Simulation summary

1. otherwise clean 2×1-reconstructed Ge(001) under an in-plane strain of −3.0%, reaction SiH3* → SiH2* + H* (decomposition of an adsorbed fragment; the group's H moves to a surface Ge atom that is three or more bonds from its site, and its Si atom bonds to a surface Ge atom that is two bonds from its site) at the two atoms of one dimer (Ge-SiH3 and Ge-H), lateral cell area of 2.41 nm²: HSE06-D3(BJ)//r2SCAN+rVV10 (remark: r2SCAN+rVV10 missed its lab check on barriers; a lower path may exist; a state with two lone dangling bonds may have a lower, spin-polarized form) reaction barrier 1.61 eV, energy barrier of the reverse step 1.34 eV
2. α-cristobalite SiO2(101) with 4.9 single silanols per nm², C atom (in a molecule with no bond to the surface; bonded to 3 C and Ir) of intact adsorbed (1,3-cyclohexadiene)(methylcyclopentadienyl)iridium, coverage 0.61 per nm²: HSE06 ΔSCF on r2SCAN+rVV10 geometries (remark: not checked against measurements) core-level C 1s binding-energy shift (relative to C bonded to 3 C and Ir in gaseous Ir(MeCp)(chd)) -0.08 eV
3. the reaction Ru(CH2CHCHCH2)(PhEt)* → Ru(CH2CHCCH2)(PhEt)* + H* on Ru(10-15) precovered with 5.9 CO per nm², 1.69 nm² cell, PhEt: ethylbenzene: harmonic transition-state theory on optB88-vdW//rev-vdW-DF2 (remark: the same calculation in rev-vdW-DF2 missed its lab check on clean surfaces' barriers; an adsorbed state may be short-lived; may be too fast, as any rise to the separated fragments isn't counted) log10 of the forward rate constant in s⁻¹ at 200 °C 6.0, log10 of the forward rate constant in s⁻¹ at 300 °C 7.2, log10 of the forward rate constant in s⁻¹ at 400 °C 8.0
4. rock-salt MgO, Ga-N pair (GaMg–NO), lowest formation energy configuration for each q: HSE06 (remark: the pair may not be bound; the supercell may bias an open shell's anisotropy; not checked against measurements) defect level E(+2/+1) − E_v, hydrostatic strain with ΔV/V₀ = -1.5% 0.332 eV, defect level E(+2/+1) − E_v, hydrostatic strain with ΔV/V₀ = +1.5% 0.433 eV, ε(+2/+1) − E_VBM at -2% (001) biaxial strain, lowest-energy orientation 0.243 eV, ε(+2/+1) − E_VBM at +2% (001) biaxial strain, lowest-energy orientation 0.466 eV, Fermi level above E_V at which the stable charge state changes between +2 and +1, for the lowest-energy defect orientation at -1% strain under uniaxial stress along [110] 0.319 eV, Fermi level above E_V at which the stable charge state changes between +2 and +1, for the lowest-energy defect orientation at +1% strain under uniaxial stress along [110] 0.331 eV
5. amorphous In-Ga oxide (In:Ga = 2:1), O atom (bonded to 1 In and 3 Ga; 2.95 Å from the defect) at an O vacancy (charge 0; the missing O was bonded to 2 In and 2 Ga; nearest metals Ga at 1.6 Å, In at 2.1 Å, Ga at 2.2 Å, In at 2.4 Å and Ga at 3.4 Å): r²SCAN (remark: such values missed their lab check; a learned potential made the glass; the structure isn't a minimum in HSE06) NQCC C_Q for ¹⁷O 4.52 MHz, electric field gradient asymmetry parameter 0.38
6. AlN(0001) with 75% F coverage relative to the top-layer Al sites, surface Al atom (bonded to 3 N; 2.0 Å below the adsorbate-free surface's top heavy atom) beside intact adsorbed MoO2Cl2, 1.00 nm⁻² coverage: r2SCAN ΔSCF on r2SCAN+rVV10 geometries (remark: its lab check passed, but had no case like this; the slab has an unscreened polarization field; the slab's own field lowers the top's lines by roughly 0.55 eV against the substrate's; a bond of the surface opens) binding energy offset of the aluminum 2p3/2 photoemission peak from the substrate's own peak 0.70 eV, initial-state term of ΔE_B(Al 2p3/2) relative to the substrate line 0.52 eV
7. amorphous gallium zinc oxide with an atomic Ga:Zn ratio of 2:1, O atom (bonded to 2 Ga and 1 Zn; to 3 Ga and 1 Zn without the defect; 3.01 Å from the defect) at interstitial H (charge +1; as a hydroxyl; nearest metals Zn at 2.4 Å, Zn at 2.5 Å, Ga at 2.6 Å, Zn at 2.7 Å and Ga at 3.0 Å): HSE06 on r2SCAN geometries (remark: such values missed their lab check; a learned potential made the glass; includes a lasting rearrangement of the glass) NQCC C_Q for ¹⁷O -4.23 MHz
8. interstitial Cl in amorphous Ga-Zn oxide (Ga:Zn = 1:1), at a site where it rests at charge -1 as a chloride ion, with Cl bonded to Zn at 2.34 Å, Zn at 2.34 Å, Fermi level at the conduction band minimum, against ½Cl2: r²SCAN (remark: a learned potential made the glass; not checked against measurements; one site in one model) energy required to form the defect in charge state -1 -1.19 eV
9. amorphous In-Ga-Zn oxide (In:Ga:Zn = 1:2:1), Zn atom (neighbours O at 1.98, 2.01, 2.06, 2.08 and 2.16 Å; nearest metal Zn at 2.99 Å), defect-free, quenched sample 5: HSE06 ΔSCF on r2SCAN geometries (remark: not checked against measurements; a learned potential made the glass) Zn 2p BE shift vs. mean Zn BE of the defect-free film -0.46 eV
10. amorphous 1:1:2 indium-gallium-zinc oxide, Ga atom (neighbours O at 1.81, 1.83 and 1.83 Å; nearest metal Zn at 2.91 Å; 1.77 Å from the defect) with the most spin in its sphere at an O vacancy with one H 4.0 Å away (charge 0; as H on metal; the missing O was bonded to 2 In and 2 Zn; the metals nearest to the vacant site are Ga at 1.8 Å, In at 2.0 Å, Zn at 2.1 Å, Zn at 2.8 Å and Zn at 3.3 Å): r²SCAN (remark: a learned potential made the glass; this form is never the stable one in HSE06) local s spin magnetization inside the PAW sphere 0.043 electrons, p component of the local spin magnetization in the PAW sphere 0.072 electrons, d spin density integrated over the atom's PAW sphere 0.016 electrons
11. amorphous 5:1:3 indium-gallium-zinc oxide, O atom (bonded to 2 In, 1 Ga and 1 Zn; 3.16 Å from the defect) at an O vacancy holding two H (charge 0; as two H on metals; the missing O was bonded to 2 In, 1 Ga and 1 Zn; nearest metals Zn at 2.1 Å, Ga at 2.1 Å, In at 2.2 Å, In at 2.3 Å and In at 3.4 Å): HSE06 on r2SCAN geometries (remark: such values missed their lab check; a learned potential made the glass) NQCC C_Q for ¹⁷O 3.72 MHz
12. interstitial O near the interface of orthorhombic Hf0.5Zr0.5O2(100) on amorphous Al2O3, 4.4 Å into the amorphous Al2O3 from interface 1, bonded to 3 Al at charge 0, bonded to 3 Al at charge -2: HSE06 (remark: one site in one model; a metastable level; the defect moves or rebonds away from this site; a charge may be bound only by the small cell; its depth differs with its charge; this method missed its lab check; includes rebonding) ΔQ = (Σ m_i ΔR_i²)^½ between charge states 0 and -1 20.0 amu^½ Å
13. beta-Ga₂O₃ (C2/m), Cl-Li pair (ClO–LiGa), charge 0, spin 1/2, on the Ga site with 4 O at a mean 1.84 Å and the O site with 3 Ga at a mean 1.91 Å, about C1 symmetry, nucleus: Ga with 6 O at 1.92 to 2.08 Å, 2.0 Å from the atom with the most spin: HSE06 (remark: the isotropic part lacks core polarization) ⁶⁹Ga A-tensor eigenvalue of least magnitude -55.4 MHz, ⁶⁹Ga principal hyperfine coupling constant (second largest in magnitude) -56.1 MHz, ⁶⁹Ga A-tensor eigenvalue of largest magnitude -56.9 MHz
14. amorphous indium gallium oxide with an atomic In:Ga ratio of 3:1, O atom (bonded to 4 In; 3.98 Å from the defect) at interstitial H (charge +1; as a hydroxyl; nearest metals In at 2.6 Å, Ga at 2.6 Å, Ga at 2.7 Å, In at 2.9 Å and In at 2.9 Å): r²SCAN (remark: such values missed their lab check; a learned potential made the glass) NQCC C_Q for ¹⁷O 3.23 MHz, electric field gradient asymmetry parameter 0.65
15. pre-reactive complex for the oxidative addition reaction Ru(CH₂CHCH₂)₂ + CH₃OH → RuH(CH₂CHCH₂)₂(CH₃O) in the gas phase, spin singlet: ωB97M-V//ωB97X-D3(BJ) (remark: not checked against measurements) enthalpy change from the free reactants at 298 K -67.7 kJ/mol
16. PtAl2 (Fm-3m), fluorite-type structure, in shear on (001) along [110], other stresses relaxed: RPBE (remark: past the first instability in r2SCAN) true (Cauchy) shear stress when sheared by 31.5% 9.13 GPa, true (Cauchy) shear stress when sheared by 35% 10.4 GPa, true (Cauchy) shear stress when sheared by 35.9% 10.6 GPa
17. gaseous In(OiPr), name: isopropoxoindium: binary-encounter-Bethe (BEB) theory on G0W0 levels//ωB97X-D3(BJ) (remark: not checked against measurements) total ionisation cross section σ_ion for 70 eV electrons 15.4 Å², total ionisation cross section σ_ion for 100 eV electrons 15.1 Å², total ionisation cross section σ_ion for 200 eV electrons 12.3 Å², total ionisation cross section σ_ion for 500 eV electrons 7.43 Å², total ionisation cross section σ_ion for 1000 eV electrons 4.57 Å²
18. aqueous [Cr(C3H2O4)2(H2O)2]⁻, octahedral, quartet, ligand bound by 4 carboxyl O; ligand, in any protonation state: malonate: ωB97M-V/SMD//B3LYP-D4 with no outer waters lowest Wiberg bond index (WBI) among the Cr–carboxyl O bonds 0.42, highest Cr–O(carboxyl) Wiberg bond order 0.46, Wiberg index of the chromium–water bond 0.27
19. amorphous indium zinc oxide with an atomic In:Zn ratio of 2:1, O atom (bonded to 4 In; 2.79 Å from the defect) at an O vacancy holding two H (charge +2; as one H on metal and a hydroxyl; the missing O was bonded to 4 In; nearest metals In at 2.1 Å, In at 2.3 Å, In at 2.3 Å, In at 2.7 Å and Zn at 3.7 Å): r²SCAN (remark: such values missed their lab check; a learned potential made the glass) NQCC C_Q for ¹⁷O 3.12 MHz, electric field gradient asymmetry parameter 0.37
20. C (Fd-3m), Be on C's site next to interstitial H, charge 0, Cs symmetry, local vibrational mode: the highest of 3, an asymmetric C-H-Be stretch: PBEsol at r2SCAN's lattice (remark: may depend on the cell's size and k-points) harmonic vibrational frequency 2628 cm^-1
21. gaseous MoF5(hmds), name: (bis(trimethylsilyl)amido)pentafluoromolybdenum: ωB97X-D3(BJ) shortest center-to-ligand Mo-F distance 1.848 Å, maximum centre-to-ligand Mo–F distance 1.879 Å, Mo–N distance 1.858 Å, smallest F–Mo–F bond angle 85 deg, maximum F-Mo-F angle 176 deg, θ_min(F–Mo–N) 92 deg
22. hydrogenated amorphous silicon carbide (SiC:H) with 42% H (modelled as Si40C44H60), reaction Si-Si + H2S → Si-SH + H-Si of one molecule with one Si-Si bond, at one 2.47 Å bond picked as typical, with the attacked Si bonded to 3 C and 1 Si, and the leaving Si to 3 C and 1 Si at angles of 101°, 110° and 119° to the bond: transition-state theory on r2SCAN+rVV10 (remark: not checked against measurements; the glass is a bond-switching model; no tunnelling or back reaction) base-10 logarithm of the ZPE-inclusive rate prefactor in s⁻¹ at 25 °C 14.4, log10 rate coefficient (s⁻¹, molecule already at the bond, 400 °C) 9.4, log10(r/s⁻¹) for the per-bond rate r at 400 °C and an equilibrium gas pressure of 1 bar -15.7, base-10 logarithm of the ZPE-inclusive rate prefactor in s⁻¹ at 400 °C 13.7, log10 rate coefficient (s⁻¹, molecule already at the bond, 900 °C) 11.0, log10(r/s⁻¹) for the per-bond rate r at 900 °C and an equilibrium gas pressure of 1 bar -6.9
23. amorphous Ga-Zn oxide (Ga:Zn = 1:5), O atom (bonded to 1 Ga and 3 Zn; 3.23 Å from the defect) at an O vacancy holding two H (charge +2; as one H on metal and a hydroxyl; the missing O was bonded to 4 Zn; nearest metals Zn at 1.9 Å, Zn at 2.0 Å, Zn at 2.4 Å, Zn at 2.7 Å and Zn at 3.5 Å): HSE06 on r2SCAN geometries (remark: such values missed their lab check; a learned potential made the glass) NQCC C_Q for ¹⁷O 1.65 MHz
24. hydroxylated m-HfO₂(1̄11) with terminal and bridging OH coverages of 2.3 and 2.3 nm⁻², surface O atom (bonded to H and Hf, and to Hf of the adsorbate; donating an H bond to O; 0.1 Å above the adsorbate-free surface's top heavy atom) beside intact adsorbed HfCp2Cl2, 0.76 nm⁻² coverage: r2SCAN+rVV10 d(O–H) 0.98 Å, d(O–Hf) 2.15 Å, surface–adsorbate O–Hf bond length 2.11 Å, H-bond distance between its own H and the accepting O atom 1.82 Å